formula & symmetry & system & method & isomer shift against Ru metal (Ru) [mm/s] & quadrupole coupling (Ru) [mm/s] & field gradient Vzz (Ru) [×10²¹ V/m²] & field gradient's asymmetry (Ru) \\
\hline
PaRuP & P-6m2 & 99Ru Mössbauer spectrum & DFT-r2SCAN & -0.14 & 1.73 & 22.3 & 0.00 \\
Co5RuAl6 & Cmmm & 99Ru Mössbauer spectrum & DFT-r2SCAN & -0.30 & -0.09 & -1.11 & 0.51 \\